First-principles data

Q: What does DFT (r2SCAN) give for t-phase ZrO2 (space group P42/nmc) with 6.25 cation% La and 6.25 cation% Nb (coherent with the (001) plane of the polar phase at 0% biaxial strain, in its own most stable orientation, one SQS supercell (Zr28La2Nb2O64)) (remark: not checked against measurements)?
A: The smallest pseudocubic lattice constant is 5.108 Å, the median of the three pseudocubic lattice parameters is 5.131 Å and the longest pseudocubic lattice parameter is 5.312 Å.

Q: What does r2SCAN+rVV10 give for CH4 on the rutile TiO2 (110) surface, bare (undissociated, 0.87 molecules/nm²)?
A: The shortest adsorbate–surface C–Ti distance is 3.02 Å and the maximum change in C–H bond length upon adsorption is 0.005 Å.

Q: What does DFT (r2SCAN) give for Cl at the Σ9 (221)[1-10] symmetric tilt grain boundary in fcc Rh (one solute atom per 0.87 nm²) (remark: this method missed its lab check)?
A: The E_seg at the most favorable segregation site, relative to a substitutional site in bulk Rh (negative if bound) is -1.24 eV.

Q: What does transition-state theory on optB88-vdW//r2SCAN+rVV10 give for the reaction Hf(NO3)4 → HfN4O12* (with its ring open) at a full inhibitor layer of butanethiol (bound by BuSH → C4H9S* + ½ H2; 5.7 per nm²) on bare Ru(0001) (1.57 nm² cell, gas at 10 Pa) (remark: not checked against measurements; an unconfirmed saddle; the inhibitors move aside, over an unknown barrier; with estimated vibrations)?
A: The log10 of the reactive sticking probability at 250 °C is -22.4.

Q: What does hybrid DFT (HSE06) give for Ni on the Ga site in β-gallium sesquioxide (Ga site, CN = 6 (O), d_avg = 2.00 Å, M = 1 μB (q = 0), 2 μB (q = -1))?
A: The generalized coordinate change ΔQ, charge states 0/-1 is 1.94 amu^½ Å and the maximum displacement of any atom between the q = 0 and q = -1 geometries is 0.17 Å.

Q: What does r2SCAN-D4//ωB97X-D3(BJ) give for the initial complex formed between NiCl2 and H2O in the gas phase before the oxidative-addition step that yields NiH(OH)Cl2 (S = 1) (remark: not checked against measurements)?
A: The enthalpy at 298 K with respect to the infinitely separated reactants is -78.4 kJ/mol.

Q: What does B2GP-PLYP-D3(BJ)//ωB97X-D3(BJ) give for gaseous SiOI2 (name: diiodooxosilicon) (remark: not checked against measurements)?
A: The E(neutral) − E(anion) with both at the neutral equilibrium geometry is 0.78 eV, the adiabatic electron affinity is 2.14 eV and the negative-ion vertical detachment energy is 3.01 eV.

Task: estimate the transition-state theory on r2SCAN+rVV10 result for the reaction H* + H* → H2(g) (recombinative desorption) at the two atoms of one dimer (Si-H and Si-H) on H-covered Si(001)-2×1, calculated in a cell of four dimers (1.18 nm² surface cell) (remark: this method missed its lab check on barriers).
Answer: log10 of the rate constant in s⁻¹ at 400 °C -6.2, log10 of the rate constant in s⁻¹ at 600 °C -1.7, log10 of the rate constant in s⁻¹ at 800 °C 1.1 and log10 of the rate constant in s⁻¹ at 1000 °C 3.1

Q: What does DFT-PBEsol give for a single Mo adatom on Co(1 ML, pseudomorphic)/Cu(111) (remark: the same calculation in r2SCAN+rVV10 missed its lab check on metal adatoms; the added element's arrangement is assumed)?
A: The adatom adsorption energy, E_ads = E(slab+atom) − E(slab) − E(atom) is -5.833 eV.

Task: estimate the PBE0-D3(BJ)//ωB97X-D3(BJ) result for the gas-phase protolysis SiH2Cl2 + HN(CH3)2 → SiH2ClN(CH3)2 + HCl (remark: the same calculation in ωB97M-V missed its lab check on activation energies; the saddle lies below the separated products).
Answer: enthalpic barrier at 298 K from infinitely separated reactants along the singlet reaction path -6.2 kJ/mol

Q: What does ωB97X-D3(BJ) give for gaseous GeOCl2⁻ (doublet, anion of: dichlorooxogermanium)?
A: The Hirshfeld charge of the germanium atom is 0.19 e, the Hirshfeld charge of the oxygen atom is -0.54 e, the net charge on each Cl atom from Hirshfeld population analysis is -0.32 e, the Hirshfeld ρs(Ge) is 0.48, the Hirshfeld ρs(O) is 0.28 and the Hirshfeld spin population per Cl atom is 0.12.

Q: What does rev-vdW-DF2 give for the transition state for O diffusion into Al/Ni-terminated NiAl(110) (O coverage 5.7 nm⁻² (4 per cell), least strongly bound atom between its lowest-energy surface and subsurface (depth ≤ 2.15 Å) sites, others stay on the surface) (remark: the saddle leads to a state with another adatom moved)?
A: The net charge on oxygen (Bader partitioning) is -1.44 e.

Q: What does DD-PBE0 give for F occupying the oxygen site in underdense a-InGaZnO4 (ρ = 5.53 g cm⁻³) (remark: a learned potential made the glass; not checked against measurements)?
A: The standard deviation over sites of the reaction energy for filling the O vacancy from ½F2 (charge 0 when empty, +1 when filled, Fermi level at the CBM) is 0.33 eV and the standard deviation over sites of the reaction energy for filling the O vacancy from ½F2 (charge +2 when empty, +1 when filled, Fermi level at the CBM) is 0.45 eV.

Q: What does DFT (r2SCAN) give for off-center substitutional O at the Pt site in AlPt (P213) (remark: not checked against measurements)?
A: The relative formation energy of O (most stable site = 0) under extreme Pt-rich conditions, at which a native defect forms at no energy cost is 0.00 eV, the relative formation energy of O (most stable site = 0) under extreme Al-rich conditions, at which a native defect forms at no energy cost is 0.00 eV and the formation energy relative to the most stable O site, at the midpoint of the chemical potential range is 0.00 eV.

Task: estimate the ωB97M-V/SMD//B3LYP-D4 with no outer waters result for the aqueous [NiCl3(H2O)3] complex (doublet state, octahedral geometry) (remark: spin-contaminated).
Answer: orbital energy of the HOMO -9.781 eV, orbital energy of the possibly diffuse LUMO -3.431 eV, ΔE_solv (continuum model) -102.9 kJ/mol and magnitude of the dipole moment 8.54 D

Q: What does rev-vdW-DF2 give for Al-terminated Al3Ti(110) with an adlayer of C2H5 (surface cell area 1.4 nm²) (remark: not checked against measurements; the surface itself rearranges; may be far too high, as forms that rebuild the surface were set aside)?
A: The average formation energy per adsorbed species at 8.6 per square nanometre, relative to CH4 and H2 in the gas phase is 1.59 eV.